First-principles data

Q: What does ωB97M-V//ωB97X-D3(BJ) give for gaseous MoMeF2 (name: difluoro(methyl)molybdenum)?
A: The Mo(4d) character of the hole left by vertical ionisation is 79 %, the F(2p) character of the hole left by vertical ionisation is 18 % and the RMS radius of the vertically ionized orbital is 1.2 Å.

Q: What does ωB97M-V//ωB97X-D3(BJ) give for gaseous Mo(CO)6 (name: hexacarbonylmolybdenum)?
A: The Mo(4d) character of the hole left by vertical ionisation is 66 %, the O(2p) character of the hole left by vertical ionisation is 20 %, the C(2p) character of the hole left by vertical ionisation is 13 % and the RMS radius of the vertically ionized orbital is 1.9 Å.

Task: estimate the ωB97M-V//ωB97X-D3(BJ) result for gaseous MoCp2Me (name: bis(cyclopentadienyl)(methyl)molybdenum).
Answer: Mo(4d) character of the hole left by vertical ionisation 78 %, C(2p) character of the hole left by vertical ionisation 16 % and RMS radius of the vertically ionized orbital 1.6 Å

Task: estimate the ωB97M-V//ωB97X-D3(BJ) result for gaseous MoCpF (name: (cyclopentadienyl)fluoromolybdenum).
Answer: Mo(4d) character of the hole left by vertical ionisation 85 %, C(2p) character of the hole left by vertical ionisation 14 % and RMS radius of the vertically ionized orbital 1.4 Å

Task: estimate the ωB97M-V//ωB97X-D3(BJ) result for gaseous Mo(CO)5(PH3) (name: pentacarbonyl(phosphine)molybdenum).
Answer: Mo(4d) character of the hole left by vertical ionisation 67 %, O(2p) character of the hole left by vertical ionisation 16 %, C(2p) character of the hole left by vertical ionisation 11 % and RMS radius of the vertically ionized orbital 1.9 Å

Q: What does ωB97M-V//ωB97X-D3(BJ) give for gaseous Mo(OH)3 (name: trihydroxomolybdenum)?
A: The Mo(4d) character of the hole left by vertical ionisation is 73 %, the O(2p) character of the hole left by vertical ionisation is 16 %, the Mo(5s) character of the hole left by vertical ionisation is 5 % and the RMS radius of the vertically ionized orbital is 1.4 Å.

Q: What does ωB97M-V//ωB97X-D3(BJ) give for gaseous MoO2(NH2) (name: amidodioxomolybdenum)?
A: The Mo(4d) character of the hole left by vertical ionisation is 58 %, the Mo(5s) character of the hole left by vertical ionisation is 18 %, the O(2p) character of the hole left by vertical ionisation is 17 %, the fraction of the vertically ionized orbital outside the occupied free-atom shells is 5 % and the RMS radius of the vertically ionized orbital is 1.4 Å.

Task: estimate the ωB97M-V//ωB97X-D3(BJ) result for gaseous MoCl2(NH2) (name: amidodichloromolybdenum).
Answer: Mo(4d) character of the hole left by vertical ionisation 70 %, Cl(3p) character of the hole left by vertical ionisation 28 % and RMS radius of the vertically ionized orbital 1.6 Å